Simulation summary

Crystal  Space group  Case  Method  Remark  Result
LaPd2Al3  P6/mmm, No. 191  -  GGA-PBEsol  -  N(E) within ~0.4 eV of EF 0.486 states/eV per atom
UCo3  C2/m  Rh substituting for Co (site 1 of 3), 1 in 27  HSE  doubtful: it includes the strain energy of another functional's geometry  substitution energy -1.0 eV
monoclinic arsenic telluride  -  B replacing Te (site 3 of 3), 1/18 substitution  vdW-DF2  doubtful: it includes the strain energy of another functional's geometry  substitution energy 2.4 eV
Sr2Ag2In  C2/c, No. 15  (010) facet, thickness t = 9.1 Å  HSE  -  vacuum work function 2.9 eV
TiMo6  Fmmm, No. 69  (100) facet, thickness t = 7.8 Å  PET-OMat-S (machine-learned potential)  -  surface energy 3.0 J/m^2
AlSiTe  R-3m  sheet, 1 layer  r²SCAN+rVV10  -  energy of cleavage 0.2 J/m^2
Mg2Al2S3Te2  P-3m1, No. 164  -  LDA  -  orientationally averaged effective hole mass (harmonic average) 0.353 m_e
WCoPt2  I4/mmm, No. 139  -  GGA-PBEsol  -  magnetic moment per atom 0.1 μ_B/atom
La2Rh4ZnGe3  C222, No. 21  As replacing Ge (4-fold site), 1/9 substitution  r²SCAN  -  a-axis length 6.040 angstrom; b lattice parameter 6.043 angstrom; cell length c 10.14 angstrom; mean distance between the dopant and its 4 nearest neighbours 2.512 angstrom; relative change in volume per atom -0.091 %
TaMo4S10  Cm, No. 8  isolated sheet, 2 ML  r²SCAN+D3(BJ)  -  energy of cleavage 0.5 J/m^2
YIrGa  Pnma, No. 62  (001) facet, thickness t = 15.4 Å  r²SCAN+SOC  -  vacuum work function 2.9 eV
Y2Ir6Al3B  P-6m2, No. 187  -  LDA  -  calculated band gap Eg 0.0 eV
Ga5AlP4As2  Cm  (010) surface, 17.5 Å film  LDA  -  calculated direct band gap 1.224 eV
Pd2NiF8  C2/m, No. 12  (100) facet, thickness t = 13.4 Å  WC  not the ground state; doubtful  magnetic moment per atom 0.2 μ_B/atom
Mn3Ga4  R-3m, No. 166  -  HSE  doubtful: it includes the strain energy of another functional's geometry  formation enthalpy 0.1 eV atom⁻¹
Ta3NbMo2  P4/mmm, No. 123  (110) facet, thickness t = 4.5 Å  SG4  -  N(E) within ~0.2 eV of EF 1.302 states/eV per atom